Calculations on tetrakis(dimethylamido)hafnium adsorbed on a full inhibitor layer of butylamine (bound by BuNH2 + OH* → C4H10N* + H2O; 4.2 per nm²) on OH-terminated amorphous HfO2 (6.7 OH nm⁻²) (in-plane cell area 1.19 nm²) with ωB97M-V//r2SCAN+rVV10 (remark: not checked against measurements; one patch of a glass that a learned potential made) yield a molecular ΔE_ads (negative for binding) of -0.85 eV. Calculations on tricarbonyl(trimethylenemethane)ruthenium adsorbed on a full inhibitor layer of acetic acid (bound by AcOH + OH* → C2H3O2* + H2O; 0.7 per nm²) on SiOCH model surface of methylated a-SiO2 (2.8 Si-CH3/nm², 1.4 OH/nm²) (in-plane cell area 1.45 nm²) with ωB97M-V//r2SCAN+rVV10 (remark: not checked against measurements; one patch of a glass that a learned potential made; the slab may have a lower form) yield a molecular ΔE_ads (negative for binding) of -0.56 eV.